hydroxylated α-cristobalite SiO₂(101) with 4.9 single silanols per nm², reaction O-Hf(C5H5)(NMe2)2* + H2O + H2O → O-Hf(C5H5)(NMe2)(OH)* + HNMe2 + H2O (co-reactant's ligand exchange; following O-H* + HfCp(NMe2)3 → O-Hf(C5H5)(NMe2)2* + HNMe2; the grafted Hf is bonded to one O of the surface), in-plane supercell area 1.63 nm² by rev-vdW-DF2//r2SCAN+rVV10 (remark: not checked against measurements) -> co-adsorption energy of the two molecules in the initial state, with negative values meaning binding -0.51 eV, E_rxn (separated products vs. separated reactants) -0.52 eV, best-site reaction energy including product desorption, from separated reactants to separated products (best of the sites found) -0.58 eV, energy of the adsorbed products relative to the separated reactants, before desorption -1.27 eV, overall ΔE for desorbing the two volatile by-products 0.76 eV